DFT results

Task: estimate the LAK ΔSCF on r2SCAN geometries result for a Zn atom (neighbours O at 1.93, 1.96 and 1.96 Å; H at 1.84 Å; nearest metal In at 3.09 Å; 1.84 Å from the defect) at an O vacancy holding one H (charge +1; as H on metal; the missing O was bonded to 1 In and 3 Zn; nearest metals In at 1.8 Å, Zn at 2.1 Å, Zn at 2.2 Å, Zn at 2.2 Å and In at 3.3 Å) in amorphous indium-zinc oxide (1:3 In:Zn) (remark: not checked against measurements; a learned potential made the glass; without the cell's charged background, about 0.2 eV higher per unit of positive charge).
Answer: Zn 2p XPS binding energy shift vs. the mean over Zn atoms in the defect-free film 0.16 eV

Task: estimate the LAK ΔSCF on r2SCAN geometries result for the nearest metal to an H on metal at an O vacancy holding two H (charge 0) in low-density a-InGaZnO4 model with ρ = 5.24 g·cm⁻³ (remark: not checked against measurements; a learned potential made the glass; most sites include a lasting rearrangement of the glass).
Answer: Zn 2p core-level shift (CLS) averaged over 6 Zn sites and referenced to the mean Zn binding energy in the defect-free film 0.03 eV, minimum Zn 2p core-level shift (CLS) across 6 Zn sites, referenced to the mean Zn binding energy in the defect-free film -0.27 eV, Zn 2p core-level binding energy shift relative to the Zn average in the defect-free film (maximum over 6 sites where the atom is Zn) 0.63 eV and site-to-site variation (1σ) in the Zn 2p core-level shift across the 6 sites where the atom in question is Zn 0.33 eV

Task: estimate the r2SCAN ΔSCF result for a Zn atom (neighbours O at 1.89, 1.94, 1.96 and 2.34 Å; nearest metal Ga at 2.89 Å) in amorphous indium gallium zinc oxide with an atomic ratio of In:Ga:Zn = 2:3:1 (no defects, quench #3) (remark: not checked against measurements; a learned potential made the glass).
Answer: Zn 2p XPS binding energy shift vs. the mean over Zn atoms in the defect-free film -0.20 eV

Task: estimate the r2SCAN ΔSCF result for a Zn atom (neighbours O at 1.93, 1.98 and 2.00 Å; H at 1.70 Å; nearest metal Ga at 2.98 Å; 1.7 Å from the defect) at an O vacancy holding one H (charge -1; as H on metal; the missing O was bonded to 2 Ga and 1 Zn; nearest metals Ga at 1.3 Å, Ga at 1.7 Å, Zn at 2.1 Å, Ga at 3.0 Å and Ga at 3.5 Å) in amorphous indium gallium zinc oxide with an atomic ratio of In:Ga:Zn = 1:4:1 (remark: not checked against measurements; a learned potential made the glass; metals trap two of the electrons, and in HSE06 such forms are almost never as stable as charge +1; without the cell's charged background, about 0.2 eV higher per unit of positive charge).
Answer: Zn 2p XPS binding energy shift vs. the mean over Zn atoms in the defect-free film 0.22 eV

Task: estimate the r2SCAN ΔSCF result for a Zn atom (with a share of the trapped electrons; neighbours O at 1.98, 2.05 and 2.15 Å; nearest metal Zn at 2.45 Å; 4.13 Å from the defect) at interstitial H (charge -1; as a hydroxyl; nearest metals Zn at 2.3 Å, Ga at 2.4 Å, Ga at 2.5 Å, Zn at 2.6 Å and Ga at 3.3 Å) in amorphous Ga-Zn oxide (Ga:Zn = 2:1) (remark: not checked against measurements; a learned potential made the glass; it may ionize in a larger cell; metals trap two of the electrons; without the cell's charged background, about 0.2 eV higher per unit of positive charge).
Answer: Zn 2p XPS binding energy shift vs. the mean over Zn atoms in the defect-free film -0.42 eV

Q: What does PBEsol ΔSCF on r2SCAN geometries give for a silver-on-zinc substitution (Ag_Zn) in zinc-blende ZnS (No. 216) (charge -1, atom: Zn with 4 S at 2.28 to 2.35 Å, 3.8 Å from the defect) (remark: such values missed their lab check, which had only other elements)?
A: The Zn 2p BE shift vs. pristine crystal is -0.45 eV.

Q: What does LAK ΔSCF on r2SCAN geometries give for a Zn atom (neighbours O at 1.93, 1.99 and 2.00 Å; H at 1.65 Å; nearest metal Zn at 2.84 Å; 1.65 Å from the defect) at an O vacancy holding one H (charge -1; as H on metal; the missing O was bonded to 1 In, 1 Ga and 2 Zn; nearest metals Zn at 1.9 Å, Zn at 2.0 Å, Ga at 2.0 Å, In at 2.2 Å and Zn at 2.8 Å) in amorphous indium gallium zinc oxide with an atomic ratio of In:Ga:Zn = 1:3:6 (remark: not checked against measurements; a learned potential made the glass; it may ionize in a larger cell; metals trap two of the electrons, and in HSE06 such forms are almost never as stable as charge +1; without the cell's charged background, about 0.2 eV higher per unit of positive charge)?
A: The Zn 2p XPS binding energy shift vs. the mean over Zn atoms in the defect-free film is 0.21 eV.

Q: What does PBEsol ΔSCF on r2SCAN geometries give for a pair made of a hydrogen interstitial defect and a selenium monovacancy (H_i–V_Se) in ZnSe (charge +1, atom: Zn with 1 H at 1.78 Å and 3 Se at 2.45 to 2.55 Å, 1.8 Å from the defect) (remark: such values missed their lab check, which had only other elements)?
A: The Zn 2p BE shift vs. pristine crystal is 0.45 eV.

Q: What does r2SCAN ΔSCF give for a Zn atom (with a share of the trapped electrons; neighbours O at 2.02, 2.07 and 2.17 Å; nearest metal Zn at 2.40 Å; 3.74 Å from the defect) at interstitial H (charge -1; as a hydroxyl; nearest metals Ga at 2.4 Å, Ga at 2.5 Å, Zn at 2.8 Å, Ga at 2.8 Å and Zn at 3.3 Å) in amorphous gallium-zinc oxide (1:2 Ga:Zn) (remark: not checked against measurements; a learned potential made the glass; it may ionize in a larger cell; metals trap two of the electrons, and in HSE06 such forms are almost never as stable as charge +1; includes a lasting rearrangement of the glass; without the cell's charged background, about 0.2 eV higher per unit of positive charge)?
A: The Zn 2p XPS binding energy shift vs. the mean over Zn atoms in the defect-free film is -0.51 eV.

Q: What does r2SCAN ΔSCF give for a Zn atom (neighbours O at 1.86, 1.93, 1.97 and 2.11 Å; nearest metal Zn at 2.58 Å; 2.84 Å from the defect) at interstitial H (charge +1; as a hydroxyl; nearest metals Zn at 2.4 Å, Ga at 2.5 Å, Zn at 2.6 Å, Zn at 2.6 Å and Zn at 2.8 Å) in amorphous gallium-zinc oxide (1:5 Ga:Zn) (remark: not checked against measurements; a learned potential made the glass; includes a lasting rearrangement of the glass; without the cell's charged background, about 0.2 eV higher per unit of positive charge)?
A: The Zn 2p XPS binding energy shift vs. the mean over Zn atoms in the defect-free film is -0.06 eV.

Task: estimate the LAK ΔSCF on r2SCAN geometries result for a Zn atom (neighbours O at 1.89, 1.90, 2.07 and 2.12 Å; nearest metal Zn at 2.89 Å; 2.42 Å from the defect) at interstitial H (charge +1; as a hydroxyl; nearest metals Zn at 2.4 Å, Zn at 2.5 Å, In at 2.7 Å, In at 2.7 Å and Zn at 3.0 Å) in amorphous indium-zinc oxide (1:2 In:Zn) (remark: not checked against measurements; a learned potential made the glass; without the cell's charged background, about 0.2 eV higher per unit of positive charge).
Answer: Zn 2p XPS binding energy shift vs. the mean over Zn atoms in the defect-free film 0.53 eV

Q: What does r2SCAN ΔSCF give for a Zn atom (neighbours O at 1.87, 1.88 and 1.88 Å; nearest metal Zn at 2.99 Å; 2.47 Å from the defect) at an O vacancy (charge +2; the missing O was bonded to 4 Zn; nearest metals Zn at 1.9 Å, Zn at 2.0 Å, Zn at 2.2 Å, Zn at 2.5 Å and Zn at 3.4 Å) in amorphous In-Ga-Zn oxide (In:Ga:Zn = 1:1:4) (remark: not checked against measurements; a learned potential made the glass; includes a lasting rearrangement of the glass; without the cell's charged background, about 0.2 eV higher per unit of positive charge)?
A: The Zn 2p XPS binding energy shift vs. the mean over Zn atoms in the defect-free film is 0.74 eV.

Task: estimate the LAK ΔSCF on r2SCAN geometries result for a Zn atom (neighbours O at 1.91, 1.95 and 2.00 Å; H at 1.71 Å; nearest metal Ga at 2.82 Å; 1.71 Å from the defect) at an O vacancy holding one H (charge -1; as H on metal; the missing O was bonded to 2 In and 2 Zn; nearest metals Zn at 1.8 Å, In at 1.9 Å, In at 1.9 Å, Zn at 2.5 Å and Zn at 3.1 Å) in amorphous indium gallium zinc oxide with an atomic ratio of In:Ga:Zn = 5:1:6 (remark: not checked against measurements; a learned potential made the glass; the structure isn't a minimum in HSE06; metals trap two of the electrons, and in HSE06 such forms are almost never as stable as charge +1; without the cell's charged background, about 0.2 eV higher per unit of positive charge).
Answer: Zn 2p XPS binding energy shift vs. the mean over Zn atoms in the defect-free film 0.44 eV

Q: What does r2SCAN ΔSCF give for a Zn atom (neighbours O at 1.92, 1.97, 2.02 and 2.03 Å; nearest metal In at 2.91 Å; 1.92 Å from the defect) at an O vacancy (charge +2; the missing O was bonded to 2 In and 1 Zn; nearest metals Zn at 1.9 Å, In at 1.9 Å, In at 2.3 Å, In at 3.1 Å and In at 3.2 Å) in amorphous indium gallium zinc oxide with an atomic ratio of In:Ga:Zn = 4:1:1 (remark: not checked against measurements; a learned potential made the glass; without the cell's charged background, about 0.2 eV higher per unit of positive charge)?
A: The Zn 2p XPS binding energy shift vs. the mean over Zn atoms in the defect-free film is 0.08 eV.

Q: What does PBEsol ΔSCF on HSE06 geometries give for a Zn atom (bonded to 3 O at 1.97 to 2.06 Å and 1 Zn at 2.79 Å; 1.8 Å from the defect's centre; 5.6 Å into the amorphous InGaZn4O7 from the interface) at an O vacancy (charge 0; 5.5 Å into the amorphous InGaZn4O7 from the interface) in a stack of a-HfO2-coated a-InGaZn4O7 (remark: atoms' shifts narrowly missed their lab check; one small model of the interface)?
A: The Zn 2p core-level shift (CLS) referenced to the same atom in the defect-free cell is 0.09 eV, the initial-state part of the defect-induced Zn 2p BE shift (same atom, with vs. without the defect) is 0.69 eV and the core-hole screening contribution to the Zn 2p shift with respect to the same atom in the absence of the defect is -0.60 eV.

Q: What does r2SCAN ΔSCF give for a Zn atom (neighbours O at 1.91, 1.94, 2.05 and 2.32 Å; nearest metal Ga at 3.00 Å; 2.55 Å from the defect) at an O vacancy (charge +2; the missing O was bonded to 1 In, 1 Ga and 1 Zn; nearest metals Zn at 2.5 Å, In at 2.8 Å, Ga at 2.9 Å, Ga at 3.2 Å and Zn at 3.3 Å) in amorphous In-Ga-Zn oxide (In:Ga:Zn = 1:2:1) (remark: not checked against measurements; a learned potential made the glass; without the cell's charged background, about 0.2 eV higher per unit of positive charge)?
A: The Zn 2p XPS binding energy shift vs. the mean over Zn atoms in the defect-free film is 0.58 eV.

Task: estimate the HSE06 ΔSCF on r2SCAN geometries result for a Zn atom (neighbours O at 1.89, 1.95, 2.03 and 2.08 Å; nearest metal Ga at 2.99 Å; 3.84 Å from the defect) at interstitial H (charge +1; as a hydroxyl; nearest metals Ga at 2.3 Å, Zn at 2.3 Å, Ga at 2.7 Å, Ga at 3.0 Å and Ga at 3.6 Å) in amorphous gallium-zinc oxide (5:1 Ga:Zn) (remark: not checked against measurements; a learned potential made the glass; without the cell's charged background, about 0.2 eV higher per unit of positive charge).
Answer: Zn 2p XPS binding energy shift vs. the mean over Zn atoms in the defect-free film -0.05 eV

Q: What does HSE06 ΔSCF give for a Zn atom (bonded to 3 O at 1.88 to 1.92 Å; 5.3 Å from the defect's centre; 1.6 Å into the amorphous In3GaZn2O8 from the interface) at an In vacancy with added H (charge +1; spin moment 1 μB; 1.6 Å into the amorphous In3GaZn2O8 from the interface) in a stack of amorphous Al2O3 on amorphous In3GaZn2O8 (remark: atoms' shifts narrowly missed their lab check; one small model of the interface; the mean of any spin-split line; the passivant doesn't stay bonded at the defect)?
A: The Zn 2p core-level shift (CLS) referenced to the same atom in the defect-free cell is 0.71 eV.

Task: estimate the HSE06 ΔSCF on r2SCAN geometries result for a Zn atom (neighbours O at 1.97, 1.97, 1.98 and 2.11 Å; nearest metal Ga at 2.95 Å) in amorphous indium gallium zinc oxide with an atomic ratio of In:Ga:Zn = 2:1:3 (no defects, quench #3) (remark: not checked against measurements; a learned potential made the glass).
Answer: Zn 2p XPS binding energy shift vs. the mean over Zn atoms in the defect-free film -0.06 eV

Task: estimate the HSE06 ΔSCF on r2SCAN geometries result for the metal atom (of those within 4 Å) whose 1s level changes most at interstitial H (charge +1) in amorphous indium gallium zinc oxide with an atomic ratio of In:Ga:Zn = 1:3:2 (remark: not checked against measurements; a learned potential made the glass; without the cell's charged background, about 0.2 eV higher per unit of positive charge; some sites include a lasting rearrangement of the glass).
Answer: Zn 2p core-level shift (CLS) averaged over 15 Zn sites and referenced to the mean Zn binding energy in the defect-free film 0.38 eV, minimum Zn 2p core-level shift (CLS) across 15 Zn sites, referenced to the mean Zn binding energy in the defect-free film -0.04 eV and Zn 2p core-level binding energy shift relative to the Zn average in the defect-free film (maximum over 15 sites where the atom is Zn) 0.93 eV

Q: What does r2SCAN ΔSCF on HSE06 geometries give for a Zn atom (bonded to 4 O at 1.91 to 2.17 Å; 2.3 Å from the defect's centre; 0.2 Å into the amorphous HfO2 from the interface) at interstitial H (charge +1; 1.0 Å into the amorphous InGaZnO4 from the interface) in a stack of a-HfO2-coated a-InGaZnO4 (remark: atoms' shifts narrowly missed their lab check; one small model of the interface)?
A: The Zn 2p core-level shift (CLS) referenced to the same atom in the defect-free cell is 0.36 eV.

Q: What does r2SCAN ΔSCF give for a Zn atom (neighbours O at 1.88, 1.93 and 1.99 Å; H at 1.65 Å; nearest metal Ga at 2.88 Å; 1.65 Å from the defect) at an O vacancy holding one H (charge +1; as H on metal; the missing O was bonded to 1 Ga and 2 Zn; nearest metals Zn at 2.0 Å, Ga at 2.1 Å, Zn at 2.3 Å, Ga at 2.9 Å and Ga at 3.2 Å) in amorphous gallium-zinc oxide (1:1 Ga:Zn) (remark: not checked against measurements; a learned potential made the glass; without the cell's charged background, about 0.2 eV higher per unit of positive charge)?
A: The Zn 2p XPS binding energy shift vs. the mean over Zn atoms in the defect-free film is 0.20 eV.

Q: What does LAK ΔSCF on r2SCAN geometries give for a Zn atom (neighbours O at 1.83, 1.85 and 2.01 Å; nearest metal In at 2.82 Å; 3.11 Å from the defect) at interstitial H (charge +1; as a hydroxyl; nearest metals Zn at 2.5 Å, In at 2.6 Å, In at 2.7 Å, In at 3.1 Å and Zn at 3.1 Å) in amorphous indium-zinc oxide (2:1 In:Zn) (remark: not checked against measurements; a learned potential made the glass; includes a lasting rearrangement of the glass; without the cell's charged background, about 0.2 eV higher per unit of positive charge)?
A: The Zn 2p XPS binding energy shift vs. the mean over Zn atoms in the defect-free film is 0.74 eV.

Q: What does r2SCAN ΔSCF give for the nearest metal to an H on metal at interstitial H (charge -1) in amorphous In-Zn oxide (In:Zn = 1:1) (remark: not checked against measurements; a learned potential made the glass; without the cell's charged background, about 0.2 eV higher per unit of positive charge; some sites may ionize in a larger cell; some sites include a lasting rearrangement of the glass; most sites probably have a lower form)?
A: The Zn 2p core-level shift (CLS) averaged over 18 Zn sites and referenced to the mean Zn binding energy in the defect-free film is 0.03 eV, the minimum Zn 2p core-level shift (CLS) across 18 Zn sites, referenced to the mean Zn binding energy in the defect-free film is -0.42 eV, the Zn 2p core-level binding energy shift relative to the Zn average in the defect-free film (maximum over 18 sites where the atom is Zn) is 0.43 eV, the ΔBE(Zn 2p) vs. the defect-free film's Zn mean, avg. of the 14 sites bonded to 3 O + 1 H is 0.07 eV and the ΔBE(Zn 2p) vs. the defect-free film's Zn mean, avg. of the 4 sites bonded to 4 O + 1 H is -0.11 eV.

Task: estimate the LAK ΔSCF on r2SCAN geometries result for a Zn atom (with a share of the trapped electrons; neighbours O at 1.93, 2.00 and 2.05 Å; nearest metal Zn at 2.59 Å; 1.72 Å from the defect) at an O vacancy (charge 0; the missing O was bonded to 1 In and 3 Zn; nearest metals Zn at 1.7 Å, Zn at 1.7 Å, Zn at 1.7 Å, In at 2.5 Å and In at 3.4 Å) in amorphous indium-zinc oxide (1:5 In:Zn) (remark: not checked against measurements; a learned potential made the glass).
Answer: Zn 2p XPS binding energy shift vs. the mean over Zn atoms in the defect-free film -0.03 eV

Task: estimate the LAK ΔSCF on r2SCAN geometries result for a Zn atom (with a share of the trapped electrons; neighbours O at 1.91, 2.01 and 2.17 Å; nearest metal Ga at 2.39 Å; 1.48 Å from the defect) at an O vacancy with one H 3.5 Å away (charge -1; as H on metal; the missing O was bonded to 1 Ga and 3 Zn; the metals nearest to the vacant site are Zn at 1.5 Å, Ga at 1.7 Å, Zn at 2.0 Å, In at 3.3 Å and Ga at 3.5 Å) in amorphous indium gallium zinc oxide with an atomic ratio of In:Ga:Zn = 3:2:1 (remark: not checked against measurements; a learned potential made the glass; metals trap two of the electrons, and in HSE06 such forms are almost never as stable as charge +1; without the cell's charged background, about 0.2 eV higher per unit of positive charge).
Answer: Zn 2p XPS binding energy shift vs. the mean over Zn atoms in the defect-free film 0.06 eV